compound  symmetry  method  isotropic Eliashberg T_c [K]
Cu2Si3Sr3  #38  isotropic Eliashberg theory in PBEsol  1.6